Computed values

According to r²SCAN, a (100)-oriented surface of Sc5ZrC4 (C2/m, #12) has a r2SCAN molecular adsorption energy of H2 of -0.13 eV.

At the r²SCAN level, Sc2ZrO5 (Cmcm, #63) shows a shear modulus of 66 GPa and an E of 176 GPa.

According to HSE, Ag2HgGeTe3Se (Cm, #8) has a calculated bandgap energy of 0.5 eV.

According to r²SCAN, Ba4CuNiTi2O12 (Cm) has a shear modulus of 63 GPa and an E of 159 GPa.

At the r2SCAN+U level, LiMg14Ni4MoO20 (P21/m, #11) shows a largest atom-resolved magnetic moment of 1.70 μ_B, a magnetization of 0.00 T and a min(E_non-FM) − EFM of -89 meV per magnetic atom.

At the derived from HSE06, and from the study of self-trapping (r2SCAN, with the carrier's self-interaction removed), with any spin-orbit correction level, Rb2(SH)(SeH) (Pm) shows a calculated energy gap, corrected for any spin-orbit coupling, minus the depth of the self-trapped hole (STH) state measured from the VBM of 1.48 eV.

At the r²SCAN level, ZrMnAl (Cmcm, #63) shows an average formation energy E_f for a vacancy set of 2.38 eV.

At the r²SCAN level, the (110) surface of Rh2As (Fm-3m) shows an E_vac − EF of 4.7 eV.

According to r2SCAN+rVV10, BaIrAl (P4/nmm) has a volume per atom of 25 Å^3/atom.

According to HSE, HgZn2O3 (Fdd2, #43) has a calculated min. direct gap of 0.91 eV, a calculated band-gap energy (incl. SOC) of 0.86 eV, a mass density of 7.75 g/cm³ and an energy above the lowest-energy combination of other phases of 86 meV/atom.

At the r²SCAN level, a (010)-oriented surface of CaPdTl2 (Cmcm, #63) (slab: large) shows a ΔE_H* (r2SCAN) of 0.11 eV, a CO adsorption energy using the regularized-restored SCAN (r²SCAN) functional of -0.64 eV and a r2SCAN adsorption energy of H relative to that of CO of 0.75 eV.

According to r²SCAN, LaTcRuSi2 (I-4m2) has a shear modulus of 67 GPa and an E of 167 GPa.

At the r2SCAN+rVV10 level, Li2MgBr4 (Fmmm, #69) shows an energy gain upon hole self-trapping of 0.60 eV, a hole polaron level above the VBM of 1.91 eV and a hole polaron migration barrier of 0.10 eV.

According to r²SCAN, Lu2Nb3N (P4/nmm, #129) has a volume per atom of 18 Å^3/atom.

At the r2SCAN+rVV10 level, the (110) surface of CuZn2GaTe4 (I-42m) shows a surface energy σ of 0.5 J/m2.

At the a learned potential, on a structure that the potential relaxed and DFT didn't level, Pd2IO3F3 (P31m, #157) shows a volume after relaxation with a machine-learning interatomic potential instead of DFT of 13.22 Å^3/atom, a formation energy from a machine-learning potential on its own relaxed structure without DFT relaxation of -0.755 eV per atom and a machine-learned force field energy above the hull of competing phases (MLFF-optimised geometry, not optimised by DFT) of 176 meV/atom.

According to r²SCAN, a neutral aluminum vacancy in TaAlB4 (P6/mmm, #191) has a change in net magnetic moment per vacancy of 0.00 μ_B.

At the r²SCAN level, the (01-12) surface of NaTaO3 (R-3c) (remark: may be polar) shows a surface energy σ of 1.4 J/m2.

According to GGA-PBEsol, Ti3InGaB4 (Pmn21, #31) has a net spin moment of 0.0 μB/atom.

According to r²SCAN, Na2V6C11 (Fmmm) has a compression modulus of 119 GPa.

At the HSE level, Rb2Cr4O7 (P21/m, #11) shows a calculated min. direct gap of 4.18 eV.

At the r²SCAN level, orthorhombic perovskite CaOsO3 (nonmagnetic calculation) shows a mass density of 8.12 g/cm³, a crystal binding energy relative to isolated atoms of 5.68 eV per atom and an electronic density of states at the Fermi level N(EF) of 0.785 per eV per atom.

At the r²SCAN level, Sc3Zr6Hg4B16 (P-3m1, #164) shows a volume per atom of 12 Å^3/atom.

According to HSE, Rb2HgH4 (P21/m, #11) has a calculated min. direct gap of 4.27 eV and a calculated band-gap energy (incl. SOC) of 4.10 eV.